First-principles data

* Nb₂Ru₅GaB₂ (P4/mbm, #127): r²SCAN volume-normalized absorption cross section of a small nanosphere in water (400–700 nm) 7.9 μm²/μm³, volume-normalized absorption cross section of a small nanosphere in water (700–1350 nm) 3.4 μm²/μm³
* Tl₂MgCrF₆ (I4/mmm, #139): r2SCAN+U hole eff. mass (ab plane) 6.7 m_e
* K₃V₂MoO₈ (P3̄m1, #164): r2SCAN+U electron band mass 3.20 m_e
* CuInV₄S₈ (I4̄m2, #119): r²SCAN magnitude of the In quadrupole coupling constant 33.8 MHz, highest NQR transition frequency for In 5.63 MHz, V-site V_zz -3.47 ×10²¹ V/m², η of the EFG at V 0.83, magnitude of the V quadrupole coupling constant 4.36 MHz, highest NQR transition frequency for V 0.866 MHz
* YTaPt₂Sn₂ (Pmn2₁, #31): r²SCAN mean Bader effective charge Q_B of Y 1.73 e, mean Bader effective charge Q_B of Ta 1.56 e, mean Bader effective charge Q_B of Pt -1.82 e, mean Bader effective charge Q_B of Sn 0.17 e
* Be₂PN₃ (Cmc2₁, #36): r²SCAN effective hole mass parallel to b 0.87 m_e, effective mass of holes in the a direction 1.0 m_e, effective mass of holes in the c direction 1.3 m_e
* ZnBeS₂ (Cm, #8): r²SCAN calculated a_V (lowest direct gap) -0.34 eV, K 86.3 GPa
* Ce₂O(AsO₄)₂ (Cmce, #64): r²SCAN electron band mass 40.00 m_e
* SrP₂O₆ (strontium metaphosphate) (P2₁, #4): r²SCAN mean Bader effective charge Q_B of Sr 1.73 e, mean Bader effective charge Q_B of P 3.88 e, mean Bader effective charge Q_B of O -1.58 e
* LaInGa (Imma, #74): r²SCAN magnitude of the In quadrupole coupling constant 20.8 MHz, highest NQR transition frequency for In 3.36 MHz, Ga-site V_zz -0.60 ×10²¹ V/m², η of the EFG at Ga 0.92, magnitude of the Ga quadrupole coupling constant 2.49 MHz, highest NQR transition frequency for Ga 1.41 MHz
* MgCoCl₄ (P2/m, #10): r2SCAN+U+rVV10 shifted to the HSE06 gap RI at 589 nm (along c) 1.78, refractive index n_a at 589 nm 1.83, real part of the refractive index for E ∥ b at 589 nm 1.83
* CrCo₆Ga₅ (Cmmm, #65): r²SCAN elastic stiffness constant C11 336 GPa, elastic stiffness constant C12 64.2 GPa, elastic stiffness constant C13 143 GPa, elastic stiffness constant C22 335 GPa, elastic stiffness constant C23 136 GPa, elastic stiffness constant C33 288 GPa
* Ti₂CTe₂ (P3̄m1, #164): r2SCAN+rVV10 DOS(E_F) 0.84 per eV per atom
* Ba₁₄Rh₃Ag₆ (P3m1, #156): r²SCAN intraband plasma frequency 1.30 eV, v_F,rms 1.97 ×10⁵ m/s, product of electrical resistivity ρ and carrier mean free path λ 63.0 ×10⁻¹⁶ Ω m², minimum plasma frequency 1.09 eV, largest principal value of ω_p 1.39 eV, resistivity scaling figure of merit ρλ for the best axis 56.8 ×10⁻¹⁶ Ω m²
* Mg₅Ir₂AgIn₂ (P4/mbm, #127): r²SCAN Ag-site V_zz -4.33 ×10²¹ V/m², η of the EFG at Ag 0.00, In-site V_zz -21.3 ×10²¹ V/m², η of the EFG at In 0.28, magnitude of the In quadrupole coupling constant 398 MHz, highest NQR transition frequency for In 65.9 MHz
* TiNbPt₁₄ (P4/mmm, #123): r²SCAN average imaginary part of the interband relative permittivity (800–2500 nm) 65